Computed values

We ran MACE-MPA-0+D3(BJ) (machine-learned potential) on carbon diselenide (space group P42/mnm) (remark: without LO-TO splitting) and found that its top zone-centre optical mode is 1160 cm-1.

When CO2 (space group Pbcn) (at 8 GPa) is calculated with HSE06+D3, the a-axis length is 4.329 Å, the b lattice parameter is 5.650 Å, the unit-cell parameter c is 5.254 Å, the crystallographic density D_x is 2.275 g/cm³, the avg. NN distance r_NN is 1.158 Å and the shortest C–neighbor distance in the first coordination shell is 1.158 Å. When CO2 (solid, Pa-3) at ambient pressure is measured, the density is 1.53 g/cm³.

We ran r²SCAN on 2H delafossite YCuO2 (-4.5% biaxial strain in the (0001) plane) (remark: doubtful) and found that its directional harmonic mean hole mass ⟨1/m_h*⟩⁻¹ is 5.200 m₀.

When In2CdS4 (space group Fd-3m) is calculated with r²SCAN, the theoretical energy gap is 1.76 eV. In the lab, it shows a band gap of 2.28 eV (spinel, 300 K, indirect, allowed, optical).